DFT results

r2SCAN run on low-density a-InGaZnO4 (ρ = 4.75 g/cm³), Zn atom (with a share of the trapped electrons; neighbours O at 1.93, 1.94 and 2.03 Å; nearest metal In at 2.64 Å; 1.99 Å from the defect) at an O vacancy holding one H (charge -1; as H on metal; the missing O was bonded to 1 In, 1 Ga and 1 Zn; nearest metals In at 2.0 Å, Zn at 2.0 Å, Ga at 2.0 Å, Ga at 3.0 Å and Zn at 3.7 Å) (remark: such values missed their lab check; a learned potential made the glass; it may ionize in a larger cell; metals trap two of the electrons, and in HSE06 such forms are almost never as stable as charge +1) finished: ⁶⁷Zn C_Q = -12.3 MHz, η (EFG) = 0.33
r2SCAN run on In-Ga-Zn oxide (amorphous, 5:1:6 metal atomic ratio), Zn atom (bonded to 4 O; 3.92 Å from the defect) at an O vacancy (charge +2; the missing O was bonded to 4 In; nearest metals In at 1.8 Å, In at 2.2 Å, In at 2.2 Å, In at 2.8 Å and In at 3.6 Å) (remark: such values missed their lab check; a learned potential made the glass; includes a lasting rearrangement of the glass) finished: ⁶⁷Zn C_Q = -24.2 MHz, η (EFG) = 0.38
r²SCAN with semicore states run on In-Ga-Zn oxide (amorphous, 5:1:3 metal atomic ratio), Zn atom (bonded to 4 O at 1.91 to 2.21 Å), defect-free quenched configuration #1 (remark: such values missed their lab check; a learned potential made the glass) finished: ⁶⁷Zn C_Q = -27.5 MHz
HSE06 on r²SCAN geometries run on amorphous In-Ga-Zn oxide (In:Ga:Zn = 4:2:3), Zn atom (bonded to 4 O at 1.93 to 2.01 Å), defect-free, quenched sample 1 (remark: such values missed their lab check; a learned potential made the glass; the sign means little, as η is near 1) finished: ⁶⁷Zn C_Q = 14.3 MHz
r2SCAN run on In-Ga-Zn oxide (amorphous, 1:1:4 metal atomic ratio), Zn atom (bonded to 4 O; 2.59 Å from the defect) at interstitial H (charge +1; as a hydroxyl; nearest metals Zn at 2.3 Å, Zn at 2.4 Å, Zn at 2.4 Å, Zn at 2.6 Å and Zn at 2.7 Å) (remark: such values missed their lab check; a learned potential made the glass; includes a lasting rearrangement of the glass) finished: ⁶⁷Zn C_Q = 27.3 MHz, η (EFG) = 0.13
r2SCAN run on In-Ga-Zn oxide (amorphous, 3:1:2 metal atomic ratio), Zn atom (bonded to 4 O; 3.60 Å from the defect) at an O vacancy (charge 0; the missing O was bonded to 1 In, 1 Ga and 2 Zn; nearest metals Ga at 1.7 Å, Zn at 1.8 Å, Zn at 1.9 Å, In at 2.6 Å and Ga at 3.3 Å) (remark: such values missed their lab check; a learned potential made the glass) finished: ⁶⁷Zn C_Q = -18.5 MHz, η (EFG) = 0.51
LAK on r²SCAN geometries run on In-Ga-Zn oxide (amorphous, 2:1:1 metal atomic ratio), Zn atom (bonded to 4 O; 3.17 Å from the defect) at an O vacancy holding one H (charge +1; as H on metal; the missing O was bonded to 1 In and 2 Ga; nearest metals Ga at 1.8 Å, In at 2.0 Å, Ga at 2.7 Å, Zn at 3.2 Å and In at 3.3 Å) (remark: such values missed their lab check; a learned potential made the glass; the sign means little, as η is near 1) finished: ⁶⁷Zn C_Q = 26.0 MHz
r2SCAN run on amorphous Ga-Zn oxide (Ga:Zn = 5:1), Zn atom (bonded to 5 O; 2.43 Å from the defect) at interstitial H (charge +1; as a hydroxyl; nearest metals Ga at 2.4 Å, Zn at 2.4 Å, Ga at 2.6 Å, Ga at 3.1 Å and Ga at 3.2 Å) (remark: such values missed their lab check; a learned potential made the glass) finished: ⁶⁷Zn C_Q = 15.3 MHz, η (EFG) = 0.60
r²SCAN with semicore states run on amorphous In-Ga-Zn oxide (In:Ga:Zn = 1:3:2), Zn atom (bonded to 4 O at 1.94 to 2.17 Å), defect-free, quenched sample 2 (remark: such values missed their lab check; a learned potential made the glass) finished: ⁶⁷Zn C_Q = 33.1 MHz
r2SCAN run on In-Ga-Zn oxide (amorphous, 2:2:1 metal atomic ratio), Zn atom (bonded to 4 O; 2.50 Å from the defect) at interstitial H (charge +1; as a hydroxyl; nearest metals Ga at 2.3 Å, Zn at 2.5 Å, Zn at 2.9 Å, In at 3.0 Å and In at 3.1 Å) (remark: such values missed their lab check; a learned potential made the glass; the sign means little, as η is near 1) finished: ⁶⁷Zn C_Q = 12.7 MHz, η (EFG) = 0.91
HSE06 on r²SCAN geometries run on amorphous In-Zn oxide (In:Zn = 1:3), Zn atom (bonded to 4 O; 2.87 Å from the defect) at interstitial H (charge -1; as H on metal; nearest metals Zn at 1.6 Å, Zn at 1.9 Å, In at 2.7 Å, Zn at 2.9 Å and Zn at 2.9 Å) (remark: such values missed their lab check; a learned potential made the glass; usually not the lowest form at this charge; includes a lasting rearrangement of the glass) finished: ⁶⁷Zn C_Q = 19.1 MHz
r2SCAN run on amorphous Ga-Zn oxide (Ga:Zn = 1:5), Zn atom (bonded to 4 O; 3.95 Å from the defect) at interstitial H (charge -1; as a hydroxyl; nearest metals Ga at 2.4 Å, Zn at 2.5 Å, Zn at 2.5 Å, Zn at 2.6 Å and Zn at 3.0 Å) (remark: such values missed their lab check; a learned potential made the glass; it may ionize in a larger cell; metals trap two of the electrons, and in HSE06 such forms are almost never as stable as charge +1; includes a lasting rearrangement of the glass) finished: ⁶⁷Zn C_Q = -9.3 MHz, η (EFG) = 0.37